DFT results

According to rev-vdW-DF2, an ordered monolayer of the carboxylic acid C19H38O2 (R-COOH → RCOO* + H*, R = octadecyl, H* on a surface anion) on clean rutile TiO2(110) (grafting density 3.49 molecules/nm², 2 per simulation cell) (remark: not checked against measurements; sensitive to the slab's thickness) has a per-molecule reaction energy ΔEr (from the uncoated surface and gaseous reactant, ΔEr < 0 favorable) of -3.02 eV and a monolayer formation energy per unit area from the uncoated surface and the gas (negative if favourable) of -10.5 eV/nm².